DFT results

When La3SnN [Pm-3m] is calculated with r2SCAN+rVV10, the crystallographic density Dx is 6.92 g/cm3, the E_hull (compound itself excluded from the hull) is -45 meV atom⁻¹, the energy of cohesion is 5.38 eV per atom and the DOS(EF) is 0.62 per eV per atom.
We ran r2SCAN+rVV10 on LuO3Sb [#129] and found that its crystallographic density Dx is 8.11 g/cm3 and its energy of cohesion is 5.86 eV per atom.
When Ca3Ga2As4 [C2/c] is calculated with r2SCAN+rVV10, the crystallographic density Dx is 4.31 g/cm3, the E_hull (compound itself excluded from the hull) is 12 meV atom⁻¹ and the energy of cohesion is 3.80 eV per atom.
We ran optB86b-vdW on IIn [#225] and found that its crystallographic density Dx is 4.88 g/cm3. Measurements on IIn (Cmcm) find a density of 5310 kg/m³.
When laurionite-type BrHOPb is calculated with r2SCAN, the crystallographic density Dx is 6.55 g/cm3, the E_hull (compound itself excluded from the hull) is -35 meV atom⁻¹ and the energy of cohesion is 3.51 eV per atom. Experimentally, BrHOPb (Pnma) has a density of 6.721 g/cm³ (rhombic (laurionite-type, bromolaurionite), single crystal, 292 K, printed as specific gravity).
When ordered BaAlGe0.5Si0.5 [#187] is calculated with r2SCAN+rVV10, the crystallographic density Dx is 4.27 g/cm3, the E_hull (compound itself excluded from the hull) is 1 meV atom⁻¹, the energy of cohesion is 4.00 eV per atom and the DOS(EF) is 0.46 per eV per atom.
We ran r2SCAN on TlRa2AgTe4 [I-42m] and found that its crystallographic density Dx is 7.39 g/cm3, its E_hull (compound itself excluded from the hull) is 77 meV atom⁻¹ and its energy of cohesion is 3.15 eV per atom.
We ran PBEsol on BaCd2Mg3 [#191] and found that its crystallographic density Dx is 4.51 g/cm3 and its DOS(EF) is 0.60 per eV per atom.
We ran r2SCAN on Fe2HMn [#8] and found that its crystallographic density Dx is 7.06 g/cm3 and its energy of cohesion is 3.62 eV per atom.
When ordered BaHg0.5Cd0.5Te2 [#11] is calculated with r2SCAN+rVV10, the crystallographic density Dx is 6.24 g/cm3, the E_hull (compound itself excluded from the hull) is 26 meV atom⁻¹ and the energy of cohesion is 3.27 eV per atom.
We ran optB86b-vdW on GeAsP [Pmc21] and found that its crystallographic density Dx is 4.19 g/cm3.
When Br2NZr2 [#164] is calculated with r2SCAN+rVV10, the crystallographic density Dx is 6.04 g/cm3, the energy of cohesion is 5.64 eV per atom and the DOS(EF) is 0.27 per eV per atom.
We ran r2SCAN on F6Rb3Y [#146] and found that its crystallographic density Dx is 3.58 g/cm3, its E_hull (compound itself excluded from the hull) is 20 meV atom⁻¹ and its energy of cohesion is 4.71 eV per atom.
When BHN [#156] is calculated with r2SCAN+D4, the crystallographic density Dx is 2.41 g/cm3 and the E_hull (compound itself excluded from the hull) is 54 meV atom⁻¹.
We ran r2SCAN+rVV10 on GaTe2Tl [#140] and found that its crystallographic density Dx is 7.18 g/cm3, its E_hull (compound itself excluded from the hull) is -75 meV atom⁻¹ and its energy of cohesion is 3.04 eV per atom.
We ran LDA on IrLi3 [#225] and found that its crystallographic density Dx is 7.23 g/cm3 and its DOS(EF) is 0.15 per eV per atom.